Crystal, Space group, Case, Functional, Remark, Result
ScYAlN3, No. 44, -, DFT (LDA), -, ΔEf -1.86 eV per atom
Hf2GeSiO8, No. 47, -, SevenNet-l3i5 (machine-learned potential), -, G_Hill 117.0 GPa; Hill Young's modulus EH 299.9 GPa; ν (Hill average) 0.281; polycrystalline longitudinal sound velocity 7.152 km/s; shear sound speed (polycrystalline) 3.946 km/s; θD from elastic constants 592.6 K
TiMoSi2, No. 11, -, MACE-MPA-0 (machine-learned potential), doubtful: it relaxed to a cell whose proportions differ from the given one's by over 8%; without LO-TO splitting, highest optical phonon frequency at Γ 402 cm⁻¹
K2Hg3Ge2S8, No. 5, -, DFT (PBE), -, calculated min. direct gap 2.101 eV
GdScO3, No. 156, -, hybrid DFT (HSE06), -, largest local spin magnetic moment μ_spin 6.836 Bohr magnetons
BiAsO4, P-4m2, -, PET-OMAD-S (machine-learned potential), without LO-TO splitting, highest optical phonon frequency at Γ 569 cm⁻¹
Na4Cl3Br, I4/mmm, +1.5% biaxial strain in the (100) plane, DFT (r2SCAN), -, calculated Eg 5.40 eV
Sn2Si3, Imm2, -1% biaxial strain in the (100) plane, MACE-MPA-0 (machine-learned potential), -, elastic strain energy 1.831 meV per atom; direction-averaged in-plane stress σip (positive for tension) -1.135 GPa
GeSi5, No. 44, "under uniaxial strain of +3% in the [001] direction, other dimensions fixed", GW (G0W0 from PBE), -, calculated min. direct gap 1.649 eV
Ni2MgGe, No. 225, -, DFT (PBE), -, electronic DOS in a window of about ±0.2 eV centered on the Fermi energy 0.519 states/eV per atom; Fermi velocity averaged over the Fermi surface 5.921 10⁵ m/s; G_Hill 30.43 GPa; Hill Young's modulus EH 84.15 GPa; c11 140.2 GPa; c12 109.2 GPa
TiSi3Ge4, No. 215, -, SevenNet-0 (machine-learned potential), -, ΔEf 0.16 eV per atom
CoPtGeSi, No. 4, -, DFT (PBEsol), -, electronic DOS in a window of about ±0.2 eV centered on the Fermi energy 0.383 states/eV per atom